Computed values

IGZO [P2/m], oxygen-gallium pair (O_{i}–Ga_{Zn}), Ga and Zn ordered in rows, charge -1, on the O site with 2 Ga at 1.89 to 1.90 Å and 2 Zn at 1.99 to 2.34 Å, atom: Ga with 6 O at 1.82 to 2.30 Å, part of the defect / PBEsol ΔSCF on r²SCAN geometries (remark: such values missed their lab check, which had only other elements) / Ga 2p BE shift vs. pristine crystal: -1.07 eV
Mo(110)-(2×1) with 0.5 ML of O in threefold hollow sites, C atom (bonded to H and 2 N; C-N 1.33 Å) of intact adsorbed 1,2,4-triazole, θ = 0.89 nm⁻² / r²SCAN ΔSCF on r²SCAN+rVV10 geometries (remark: its lab check passed, but had no case like this) / EB(C 1s) (EF = 0, calibrated to one experimental line): 286.24 eV
methylated amorphous SiO2 (a model of SiOCH), with 2.8 Si-CH3 and 1.4 OH per nm², carrying the product of O-H* + RuCpEt(CO)2 → O-RuEt(CO)2* + CpH, reaction RuEt(CO)2* + H2 → RuH(CO)2* + C2H6, supercell area 1.45 nm², p_gas = 10 Pa / transition-state theory on HSE06-D3(BJ)//r²SCAN+rVV10 (remark: not checked against measurements; one patch of a glass that a learned potential made; the adsorbed molecule has a nearly broken bond; the slab may have a lower form) / log₁₀ of the net reaction rate per surface site (s⁻¹) at 150 °C, side reactions ignored: 1.2 / log₁₀ of the net reaction rate per surface site (s⁻¹) at 250 °C, side reactions ignored: 1.3 / log₁₀ of the net reaction rate per surface site (s⁻¹) at 350 °C, side reactions ignored: 1.4 / log₁₀ of the net reaction rate per surface site (s⁻¹) at 450 °C, side reactions ignored: 1.4
bare Ru(0001), RuO4 adsorbed on a full inhibitor layer of benzotriazole (bound by benzotriazole → C6H5N3*; 1.9 per nm²), 1.57 nm² cell / transition-state theory on rev-vdW-DF2//r²SCAN+rVV10 (remark: not checked against measurements; with estimated vibrations) / Arrhenius activation energy for molecular desorption (250 °C): 3.27 eV / log10 of the molecular desorption rate constant in s⁻¹ at 150 °C: -21.2 / log10 of the molecular desorption rate constant in s⁻¹ at 250 °C: -13.7 / log10 of the molecular desorption rate constant in s⁻¹ at 350 °C: -8.7
monoclinic hafnium oxide, sodium substitutional on hafnium (Na_{Hf}), q = -3 / GGA-PBEsol / Na self-force constant along the softest principal axis: 5.2 eV/Å² / middle eigenvalue of the on-site force-constant matrix of Na: 6.8 eV/Å² / largest eigenvalue of the on-site force-constant matrix of Na: 7.5 eV/Å²